Simulation summary

Ir(111) with one fcc-bound O atom per four top-layer Ir atoms (2×2 periodicity), C atom (in C10H28N5Ta; bonded to 3 H and N; one of 9 alike) of reacted Ta(NMe2)5 (split into C10H28N5Ta (on Ir and O) and 2 × H (on Ir)), adsorbed at an areal density of 0.98/nm² / PBEsol ΔSCF on r2SCAN+rVV10 geometries (remark: not checked against measurements; other products may be lower) / core-level C 1s binding-energy shift (relative to C bonded to 3 H and N in gaseous Ta(NMe2)5, after adding the adsorbate-free surface's work function) 0.63 eV
amorphous SiO2 bearing 4.1 fluorine atoms per square nanometer, C atom (bonded to 2 H, N and C; C-N 1.46 Å, C-C 1.52 Å; one of 7 alike) of intact adsorbed Hf(NEt2)4, adsorbed at an areal density of 0.69/nm² / HSE06 ΔSCF on r2SCAN+rVV10 geometries (remark: not checked against measurements; one small patch, and a learned potential made the glass; the surface is metastable, as it has a lower form) / core-level C 1s binding-energy shift (relative to C bonded to 2 H, N and C in gaseous Hf(NEt2)4, a mean over 8 such atoms) 0.47 eV
a-InGaZnO4 (6.9 OH/nm²), C atom (in C6H18HfN3; bonded to 3 H and N; C-N 1.47 Å) of the adsorbed product of the step O-H* + Hf(NMe2)4 → O-Hf(NMe2)3* + HNMe2, adsorbed at an areal density of 0.86/nm² / r2SCAN ΔSCF on r2SCAN+rVV10 geometries (remark: not checked against measurements; one small patch, and a learned potential made the glass; the surface is metastable, as it has a lower form; the product may have lower forms) / core-level C 1s binding-energy shift (relative to C bonded to 3 H and N in gaseous Hf(NMe2)4, a mean over 8 such atoms) -0.14 eV / initial-state part of the C 1s shift (relative to C bonded to 3 H and N in gaseous Hf(NMe2)4, a mean over 8 such atoms) 0.76 eV / final-state (screening) part of the C 1s shift (relative to C bonded to 3 H and N in gaseous Hf(NMe2)4, a mean over 8 such atoms) -0.90 eV
adsorbate-free Al(111), C atom (in C2H6Al; bonded to 3 H and Al; one of 2 alike) of the adsorbed product of the step AlMe3 → AlMe2* + Me*, adsorbed at an areal density of 0.91/nm² / r2SCAN ΔSCF on r2SCAN+rVV10 geometries (remark: not checked against measurements; the product may have lower forms) / core-level C 1s binding-energy shift (relative to C bonded to 3 H and Al in gaseous AlMe3, after adding the adsorbate-free surface's work function) -2.06 eV / initial-state part of the C 1s shift (relative to C bonded to 3 H and Al in gaseous AlMe3, after adding the adsorbate-free surface's work function) 0.22 eV / final-state (screening) part of the C 1s shift (relative to C bonded to 3 H and Al in gaseous AlMe3, after adding the adsorbate-free surface's work function) -2.28 eV
OH-terminated m-ZrO2(-111) (4.5 bridging OH nm⁻²), C atom (bonded to 2 H and 2 C) of intact adsorbed (3-aminopropyl)triethoxysilane, adsorbed at an areal density of 0.75/nm² / PBEsol ΔSCF on r2SCAN+rVV10 geometries (remark: not checked against measurements; a bond of the surface opens) / core-level C 1s binding-energy shift (relative to C bonded to 2 H and 2 C in gaseous APTES) -0.09 eV
SiO2 on (1-100) 4H-SiC, C atom (bonded to 1 C at 1.46 Å and 3 Si at 1.89 to 1.91 Å; bonded to the added C; 0.3 Å into the 4H-SiC from the interface) at interstitial C (charge -1; spin moment 1 μB; 1.1 Å into the amorphous SiO2 from the interface) in a stack / HSE06 ΔSCF (remark: atoms' shifts narrowly missed their lab check; one small model of the interface; the mean of any spin-split line; includes a wider rearrangement of the stack; atoms move off their sites) / core-level C 1s binding-energy shift (relative to the mean line inside the 4H-SiC without the defect) 0.40 eV
amorphous HfO2 bearing 6.7 fluorine atoms per square nanometer, C atom (bonded to O and 2 C; one of 2 alike) of intact adsorbed acetylacetone (enol), adsorbed at an areal density of 0.84/nm² / PBEsol ΔSCF on r2SCAN+rVV10 geometries (remark: not checked against measurements; one small patch, and a learned potential made the glass; the surface is metastable, as it has a lower form; less sure, as electrons probably drifted into a level that the hole pulls down) / core-level C 1s binding-energy shift (relative to C bonded to O and 2 C in gaseous Hacac, C-O 1.25 Å, C-C 1.43 to 1.50 Å) 0.62 eV
a-Al2O3 (7.2 OH/nm²), C atom (in a molecule with no bond to the surface; bonded to 2 H, N and C; one of 2 alike) of intact adsorbed SiMe3(NEt2), adsorbed at an areal density of 0.90/nm² / HSE06 ΔSCF on r2SCAN+rVV10 geometries (remark: not checked against measurements; one small patch, and a learned potential made the glass; the surface is metastable, as it has a lower form) / core-level C 1s binding-energy shift (relative to C bonded to 2 H, N and C in gaseous SiMe3(NEt2)) -0.38 eV
clean (110)-oriented GaAs surface, C atom (bonded to 2 H, O and C; one of 4 alike) of intact adsorbed Si(OEt)4, adsorbed at an areal density of 0.74/nm² / HSE06 ΔSCF on r2SCAN+rVV10 geometries (remark: not checked against measurements; less sure, as electrons probably drifted into a level that the hole pulls down) / core-level C 1s binding-energy shift (relative to C bonded to 2 H, O and C in gaseous Si(OEt)4) -0.30 eV
clean β-Si3N4(0001) surface, C atom (in CH3; bonded to 3 H, and to Si of the surface) of reacted SiHMe3 (split into C2H7Si (on N and Si) and CH3 (on Si)), adsorbed at an areal density of 0.67/nm² / r2SCAN ΔSCF on r2SCAN+rVV10 geometries (remark: not checked against measurements; the surface is metastable, as it has a lower form; other products may be lower) / core-level C 1s binding-energy shift (relative to C bonded to 3 H and Si in gaseous SiHMe3) -0.68 eV / initial-state part of the C 1s shift (relative to C bonded to 3 H and Si in gaseous SiHMe3) 0.68 eV / final-state (screening) part of the C 1s shift (relative to C bonded to 3 H and Si in gaseous SiHMe3) -1.36 eV
adsorbate-free Co(0001), C atom (bonded to H, C and N; one of 2 alike) of intact adsorbed 1,3-dimethylimidazol-2-ylidene, adsorbed at an areal density of 1.19/nm² / PBEsol ΔSCF on r2SCAN+rVV10 geometries (remark: not checked against measurements; the hole is probably overscreened in this small cell; a charge-transfer final state, so the main line may lie higher) / core-level C 1s binding-energy shift (relative to C bonded to H, C and N in gaseous IMe, after adding the adsorbate-free surface's work function) 0.04 eV
amorphous Si2N2O surface with NH2, OH and NH densities of 1.7, 3.4 and 3.4 nm⁻², respectively, C atom (bonded to 3 H and O; one of 4 alike) of intact adsorbed Hf(OMe)4, adsorbed at an areal density of 0.85/nm² / PBEsol ΔSCF on r2SCAN+rVV10 geometries (remark: not checked against measurements; one small patch, and a learned potential made the glass; the surface is metastable, as it has a lower form) / core-level C 1s binding-energy shift (relative to C bonded to 3 H and O in gaseous Hf(OMe)4) -0.81 eV